Computed values

crystal & space group & case & functional & phonon thermal conductivity along the c axis at 300 K from r2SCAN Boltzmann transport calculations [W/(m·K)] \\
\hline
Be4Ge3O10 & Pmn21 & temperature: 300 & r²SCAN & 20.29 \\